DFT results

Q: What does DFT (PBEsol) give for Ti substituting for Mn (site 1 of 5) in Mn14FeCo (P4/mmm) (1 in 28) (remark: doubtful)?
A: The unit-cell parameter a is 4.942 Å, the c-axis lattice parameter is 6.971 Å, the average bond length at the dopant site (12 nearest neighbors) is 2.574 Å and the ΔV/V (per-atom volumes) is 1.284 %.

Task: estimate the r2SCAN meta-GGA result for a Cd atom occupying an Ag lattice site (CdAg) in tetragonal LaY4Ag (No. 123) (1 out of 4).
Answer: unit-cell parameter a 3.637 Å, c-axis lattice parameter 14.12 Å, average bond length at the dopant site (8 nearest neighbors) 3.189 Å and ΔV/V (per-atom volumes) 0.585 %

Q: What does DFT (PBEsol) give for Ba substituting for Nb in NbIr (P4/mmm) (1 in 16)?
A: The unit-cell parameter a is 2.864 Å, the c-axis lattice parameter is 3.882 Å, the average bond length at the dopant site (12 nearest neighbors) is 2.954 Å and the ΔV/V (per-atom volumes) is 2.319 %.

Task: estimate the r2SCAN+rVV10 result for an Au atom occupying a Mo lattice site (AuMo) in molybdic anhydride-II (1 out of 8).
Answer: unit-cell parameter a 3.824 Å, b-axis lattice constant 3.733 Å, c-axis lattice parameter 7.083 Å, average bond length at the dopant site (4 nearest neighbors) 1.947 Å and ΔV/V (per-atom volumes) -0.571 %

Task: estimate the r2SCAN meta-GGA result for hexagonal Mg6La2Ge3 (No. 189).
Answer: unit-cell parameter a 8.256 Å, c-axis lattice parameter 4.373 Å, mass per unit volume 4.127 g/cm³, mean distance to the closest neighbouring atom 2.779 Å and minimum interatomic distance 2.646 Å

Task: estimate the r2SCAN meta-GGA result for C substituting for O in cubic antiperovskite Ca3GeO (Pm-3m) (14.3% C).
Answer: unit-cell parameter a 4.738 Å, average bond length at the dopant site (6 nearest neighbors) 2.379 Å and ΔV/V (per-atom volumes) 2.167 %

Q: What does r2SCAN meta-GGA give for tetragonal ScMnSi (No. 129)?
A: The unit-cell parameter a is 3.786 Å, the c-axis lattice parameter is 6.747 Å, the mass per unit volume is 4.394 g/cm³, the mean distance to the closest neighbouring atom is 2.558 Å and the Si–neighbour distance averaged over the 9 closest atoms is 2.645 Å.
As measured, ScMnSi (Fe2P type, P-62m) has a density of 4.44 g/cm³ (X-ray density, X-ray diffraction).

Q: What does r2SCAN meta-GGA give for Pb2VO4 (I4/mmm)?
A: The unit-cell parameter a is 3.800 Å, the c-axis lattice parameter is 13.11 Å, the mass per unit volume is 9.286 g/cm³, the mean distance to the closest neighbouring atom is 2.122 Å and the Pb–neighbour distance averaged over the 9 closest atoms is 2.698 Å.